Computed values

Within DFT (r2SCAN), Pd2PtHg2O8 (C2/m) is found to have an average nearest-neighbor distance at the 5-coordinate Hg site of 2.347 Å.